w-aluminium nitride, aluminum self-interstitial, charge +2, spin 1/2, about C3v symmetry, nucleus: N with 4 Al at 1.88 to 1.90 Å, 4.72 Å from the atom with the most spin, mean of 3 alike by PBEsol on HSE06 geometries (remark: this charge is never the stable one; rough, as it's sensitive to the k-mesh) => ¹⁴N isotropic hyperfine coupling constant 4.79 MHz, ¹⁴N anisotropic hyperfine constant b (A∥ = a + 2b) 0.15 MHz
beta-trisilicon tetranitride, tin at the silicon position, charge -1, spin 1/2, about Cs symmetry, nucleus: N with 2 Si at 1.68 Å and 1 Sn at 2.03 Å, 2.03 Å from the atom with the most spin by PBEsol on HSE06 geometries (remark: this charge is never the stable one) => ¹⁴N isotropic hyperfine coupling constant 52.0 MHz, ¹⁴N anisotropic hyperfine constant b (A∥ = a + 2b) 7.90 MHz, ¹⁴N NQCC -1.65 MHz, local spin population from Voronoi analysis 0.157 electrons
h-boron nitride, hydrogen–hydrogen complex (H_{i}–H_{i}), at the measured lattice, charge +1, spin 1/2, about Cs symmetry, nucleus: N with 3 B at 1.46 Å, 1.86 Å from the atom with the most spin by PBEsol on HSE06 geometries (remark: this charge is never the stable one) => ¹⁴N isotropic hyperfine coupling constant 14.2 MHz, ¹⁴N anisotropic hyperfine constant b (A∥ = a + 2b) 7.21 MHz, ¹⁴N NQCC 0.94 MHz, local spin population from Voronoi analysis 0.133 electrons
sinoite (disilicon dinitride oxide), titanium at the silicon position, charge -2, spin 1, about C1 symmetry, nucleus: N with 2 Si at 1.64 Å and 1 Ti at 2.08 Å, 2.08 Å from the atom with the most spin by r2SCAN on HSE06 geometries (remark: this charge is never the stable one; the ground state is unsure; in a test radical the isotropic part was over 25% off the all-electron value) => ¹⁴N isotropic hyperfine coupling constant -2.76 MHz, ¹⁴N anisotropic hyperfine constant b (A∥ = a + 2b) 0.24 MHz
wurtzite gallium(III) nitride (P6_3mc), arsenic at the gallium position, charge +1, spin 1/2, about C3v symmetry, nucleus: N with 1 As at 1.91 Å and 3 Ga at 1.99 to 2.01 Å, 3.36 Å from the atom with the most spin, mean of 3 alike by HSE (remark: this charge is never the stable one) => ¹⁴N isotropic hyperfine coupling constant 47.9 MHz, ¹⁴N anisotropic hyperfine constant b (A∥ = a + 2b) 5.40 MHz, ¹⁴N NQCC 1.89 MHz, EFG asymmetry parameter η 0.02, local spin population from Voronoi analysis 0.109 electrons, s-orbital spin population in the atom's PAW sphere 0.016 electrons
alpha-quartz silicon dioxide (P3_221), nitrogen–phosphorus complex (N_{O}–P_{Si}), charge -1, spin 1/2, about C1 symmetry, nucleus: N with 1 P at 1.56 Å and 1 Si at 1.63 Å, part of the defect, 1.56 Å from the atom with the most spin by r2SCAN on HSE06 geometries (remark: this charge is never the stable one; in a test radical the isotropic part was over 25% off the all-electron value) => ¹⁴N isotropic hyperfine coupling constant 12.3 MHz, ¹⁴N anisotropic hyperfine constant b (A∥ = a + 2b) 2.58 MHz